formula, space group, theory, remark, formation energy referenced to the C2/m phases of Pb₆STe₅ and Pb₆SSe₅ [meV/atom]
Pb₆STe₂Se₃, "C2/m, No. 12", r2SCANh, doubtful: it includes the strain energy of another functional's geometry, 4.546